Q: What does PBEsol on HSE06 geometries give for Ca on Al's site next to a vacancy of N in wurtzite AlN [P63mc] (charge -1, spin 1/2, about C1 symmetry, nucleus: N with 4 Al at 1.88 Å, 1.88 Å from the atom with the most spin)?
A: The isotropic hyperfine parameter A_iso of ¹⁴N is 15.2 MHz, the nitrogen-14 anisotropic hyperfine parameter (A∥ − a)/2 is 1.58 MHz, the ¹⁴N nuclear quadrupole coupling constant is -0.11 MHz and the local spin population from Voronoi analysis is 0.036 electrons.

Q: What does r2SCAN on HSE06 geometries give for N on O's site next to Sc on Hf's site in monoclinic HfO2 [P21/c] (charge -1, spin 1/2, on the O site with 4 Hf at a mean 2.20 Å, about C1 symmetry, nucleus: N with 3 Hf at 2.13 to 2.19 Å and 1 Sc at 2.53 Å, part of the defect and with the most spin) (remark: this charge is never the stable one; in a test radical the isotropic part was over 25% off the all-electron value)?
A: The isotropic hyperfine parameter A_iso of ¹⁴N is 39.5 MHz and the nitrogen-14 anisotropic hyperfine parameter (A∥ − a)/2 is 35.5 MHz.

Q: What does HSE06 give for an Au substitutional on Ga (AuGa) in GaN (charge 0, spin 1, about Cs symmetry, nucleus: N with 3 Ga at 1.93 to 1.95 Å and 1 Au at 2.20 Å, 2.2 Å from the atom with the most spin, mean of 2 alike) (remark: the ground state is unsure)?
A: The isotropic hyperfine parameter A_iso of ¹⁴N is 17.6 MHz, the nitrogen-14 anisotropic hyperfine parameter (A∥ − a)/2 is 9.90 MHz, the ¹⁴N nuclear quadrupole coupling constant is 2.75 MHz, the η_EFG is 0.10, the local spin population from Voronoi analysis is 0.414 electrons and the s contribution to the site's PAW-sphere spin magnetisation is 0.017 electrons.

Q: What does r2SCAN on HSE06 geometries give for N on O's site next to N on O's site in anatase TiO2 [I41/amd] (charge +1, spin 1/2, about Cs symmetry, nucleus: N with 1 N at 1.31 Å and 3 Ti at 2.05 to 2.23 Å, part of the defect and with the most spin) (remark: this charge is never the stable one; in a test radical the isotropic part was over 25% off the all-electron value)?
A: The isotropic hyperfine parameter A_iso of ¹⁴N is 20.3 MHz and the nitrogen-14 anisotropic hyperfine parameter (A∥ − a)/2 is 18.2 MHz.

Task: estimate the r2SCAN on HSE06 geometries result for an O–Al defect pair (ON–AlSi) in sinoite (Si2N2O) (charge -1, spin 1/2, about C1 symmetry, nucleus: N with 3 Si at 1.72 to 1.74 Å, 1.74 Å from the atom with the most spin) (remark: this charge is never the stable one; in a test radical the isotropic part was over 25% off the all-electron value).
Answer: isotropic hyperfine parameter A_iso of ¹⁴N 27.2 MHz and nitrogen-14 anisotropic hyperfine parameter (A∥ − a)/2 3.32 MHz

Task: estimate the r2SCAN on HSE06 geometries result for a H–Si defect pair (H_i–Si_B) in h-BN [No. 194] (at the measured lattice, charge +1, spin 1/2, about Cs symmetry, nucleus: N with 2 B at 1.43 to 1.44 Å and 1 Si at 1.69 Å, 1.69 Å from the atom with the most spin, mean of 2 alike) (remark: this charge is never the stable one; in a test radical the isotropic part was over 25% off the all-electron value).
Answer: isotropic hyperfine parameter A_iso of ¹⁴N 16.1 MHz and nitrogen-14 anisotropic hyperfine parameter (A∥ − a)/2 3.12 MHz

Task: estimate the DD-PBE0 on HSE06 geometries result for Si on N's site next to Ti on Si's site in β-Si3N4 [P63/m] (charge +2, spin 3/2, on the N site with 3 Si at a mean 1.74 Å, about Cs symmetry, nucleus: N with 3 Si at 1.74 to 1.76 Å and 1 Ti at 2.75 Å, 2.75 Å from the atom with the most spin, mean of 2 alike) (remark: the ground state is unsure).
Answer: isotropic hyperfine parameter A_iso of ¹⁴N 5.11 MHz, nitrogen-14 anisotropic hyperfine parameter (A∥ − a)/2 0.63 MHz, ¹⁴N nuclear quadrupole coupling constant -1.79 MHz and local spin population from Voronoi analysis 0.042 electrons

Task: estimate the HSE06 result for Li on Mg's site next to N on O's site in MgO [Fm-3m] (charge +1, spin 1/2, about C1 symmetry, nucleus: N with 1 O at 1.44 Å, 1 Li at 1.90 Å and 3 Mg at 2.01 to 2.32 Å, part of the defect and with the most spin) (remark: this charge is never the stable one).
Answer: isotropic hyperfine parameter A_iso of ¹⁴N 23.9 MHz, nitrogen-14 anisotropic hyperfine parameter (A∥ − a)/2 37.4 MHz, ¹⁴N nuclear quadrupole coupling constant -8.75 MHz, η_EFG 0.44, local spin population from Voronoi analysis 0.720 electrons and s contribution to the site's PAW-sphere spin magnetisation 0.018 electrons

Q: What does PBEsol on HSE06 geometries give for a N–N defect pair (NO–NO) in rutile GeO2 (charge -1, spin 1/2, about C1 symmetry, nucleus: N with 3 Ge at 1.82 to 1.83 Å, part of the defect, 2.7 Å from the atom with the most spin)?
A: The isotropic hyperfine parameter A_iso of ¹⁴N is 9.29 MHz, the nitrogen-14 anisotropic hyperfine parameter (A∥ − a)/2 is 10.1 MHz, the ¹⁴N nuclear quadrupole coupling constant is -2.62 MHz and the local spin population from Voronoi analysis is 0.204 electrons.

Task: estimate the PBEsol on HSE06 geometries result for a Si–N defect pair (SiHf–NO) in HfZrO4 [No. 7] (polar orthorhombic phase, Hf and Zr in alternate (001) planes, charge 0, spin 1/2, on the O site with 2 Hf and 1 Zr at a mean 2.11 Å, about C1 symmetry, nucleus: N with 1 Si at 1.83 Å, 1 Hf at 2.25 Å and 1 Zr at 2.32 Å, part of the defect and with the most spin) (remark: this charge is never the stable one).
Answer: isotropic hyperfine parameter A_iso of ¹⁴N 19.5 MHz, nitrogen-14 anisotropic hyperfine parameter (A∥ − a)/2 34.5 MHz, ¹⁴N nuclear quadrupole coupling constant 4.46 MHz and local spin population from Voronoi analysis 0.763 electrons

Q: What does PBEsol on HSE06 geometries give for a N–N defect pair (NO–NO) in zircon-type HfSiO4 (charge +1, spin 1/2, about C1 symmetry, nucleus: N with 1 N at 1.37 Å, 1 Si at 1.78 Å and 1 Hf at 2.14 Å, part of the defect and with the most spin) (remark: a lower, rearranged state exists)?
A: The isotropic hyperfine parameter A_iso of ¹⁴N is 16.8 MHz, the nitrogen-14 anisotropic hyperfine parameter (A∥ − a)/2 is 26.7 MHz, the ¹⁴N nuclear quadrupole coupling constant is -3.84 MHz and the local spin population from Voronoi analysis is 0.529 electrons.

Q: What does r2SCAN on HSE06 geometries give for a N–Mg defect pair (NO–MgIn) in c-In2O3 (charge +2, spin 1, on the In site with 6 O at a mean 2.19 Å, about C1 symmetry, nucleus: N with 1 O at 1.26 Å, 1 Mg at 2.33 Å and 2 In at 2.51 to 2.55 Å, part of the defect and with the most spin) (remark: in a test radical the isotropic part was over 25% off the all-electron value)?
A: The isotropic hyperfine parameter A_iso of ¹⁴N is 36.0 MHz and the nitrogen-14 anisotropic hyperfine parameter (A∥ − a)/2 is -17.4 MHz.

Task: estimate the DD-PBE0 on HSE06 geometries result for C on Ge's site next to N on Ge's site in diamond-cubic Ge [Fd-3m] (at the measured lattice, charge -2, spin 1/2, about C1 symmetry, nucleus: N with 1 C at 1.24 Å and 1 Ge at 1.86 Å, part of the defect, 4.2 Å from the atom with the most spin) (remark: probably depends on the cell's size).
Answer: isotropic hyperfine parameter A_iso of ¹⁴N 1.11 MHz, nitrogen-14 anisotropic hyperfine parameter (A∥ − a)/2 0.02 MHz and local spin population from Voronoi analysis 0.001 electrons